Calculated properties

Within HSEsol, ordered Mg0.5Hg0.5S [I-42d] is found to have a cell volume per atom of 24 Å3/atom.